First-principles data

According to optB88-vdW//r²SCAN+rVV10, the reaction MoO2(acac)2 → C10H13MoO6* + H* (by C-H scission; MoO2(acac)2 = bis(acetylacetonato)dioxomolybdenum) at a full inhibitor layer of acetylacetone (enol) (bound by Hacac → C5H7O2* + ½ H2; 3.3 per nm²) on clean (110) surface of molybdenum (1.54 nm² surface unit cell) (remark: not checked against measurements; an unconfirmed saddle) has an ETS − E(separated reactants) of 1.21 eV, an energy barrier with respect to the adsorbed state of 2.30 eV and a ΔETS, inhibited minus uninhibited surface, each at its best site of 6.94 eV.

According to LDA on r²SCAN+rVV10 geometries, the 180-degree domain wall lying in (010) in ferroelectric Pca21 Hf₀.₉₁₁Si₀.₀₈₉O₂ (tetragonal component switched, polar layers matched across the boundary, locally orthorhombic Pbca, one sample of random alloy disorder on 168 sites) (remark: not checked against measurements) has a domain wall formation energy (DWE) of 0.0 mJ/m².

According to r²SCAN+rVV10, an antiparallel bilayer of SnS2 with its upper layer shifted 1/6 of the cell's long diagonal from AbC CbA stacking (sites lettered from the bottom, anions in capitals, AbC AcB is at 1/3) (remark: not checked against measurements) has a stacking energy ΔE_stack relative to the AbC AcB registry of 47.90 meV per unit cell, a vertical distance between the nearest atomic planes of adjacent layers of 3.487 Å and a potential step ΔV (upper minus lower vacuum) of 0.3 mV.

According to LAK on r²SCAN geometries, a Ga atom (bonded to 4 O; 3.52 Å from the defect) at an O vacancy holding one H (charge +1; as H on metal; the missing O was bonded to 1 In and 2 Ga; nearest metals Ga at 1.8 Å, Ga at 2.0 Å, In at 2.5 Å, In at 3.2 Å and Zn at 3.2 Å) in a-InGaZnO₄ obtained at a quenching rate of 270 K ps⁻¹ (remark: such values missed their lab check; a learned potential made the glass; includes a lasting rearrangement of the glass; the sign means little, as η is near 1) has a NQCC C_Q for Ga-71 of 6.2 MHz.

According to ωB97X-D3(BJ), gaseous IrCp(CO)(py)⁺ (doublet, cation of: carbonyl(cyclopentadienyl)(pyridine)iridium) has a ZPVE of 5.070 eV.

At the r²SCAN+rVV10//rev-vdW-DF2 level, H₂(ads) → 2 H(ads) on Rh(111) with 7.9 preadsorbed O atoms per nm² (1.01 nm² surface supercell) (remark: the same calculation in rev-vdW-DF2 missed its lab check on clean surfaces' barriers; the layer rearranges into a higher form than its reference, and a lower one may exist; the search may have missed a lower arrangement of the layer; getting through the layer probably has a higher barrier; the slab's lower magnetic state isn't used) shows an energy barrier for the surface reaction from the adsorbed initial state of 0.03 eV, a reverse activation barrier from the separately adsorbed products of 0.58 eV and a transition-state level on the energy profile, with the gas-phase reactant as zero of -0.05 eV.

At the HSE06 level, N on Si's site in diamond cubic Si (space group Fd-3m) (net spin 0 μB at charge +1 and 1 μB at charge 0) (remark: the carrier changes its orbital on the way; such barriers missed their lab check, and real ones can be far lower) shows a classical hole trapping barrier from configuration-coordinate potential energy curves, defect charge 0 before capture of 0.00 eV and a Marcus barrier for hole capture in charge state 0 of 0.01 eV.

According to DD-r²SCAN, Pd at the Si position in 4H-SiC (minimum-energy configuration at every charge state) (remark: not checked against measurements) has a V_rel (q = -1, EF = VBM) of 7.6 Å³, a relaxation volume (charge state -1, electron reservoir at the CBM) of 7.1 Å³, a slope of defect formation energy vs. (001) biaxial tensile strain, charge state -1, Fermi level at VBM of -164 meV/% and a ∂E_form/∂ε for [100] uniaxial loading with free lateral relaxation, tensile strain positive, charge -1, Fermi energy at the VBM of -65 meV/%.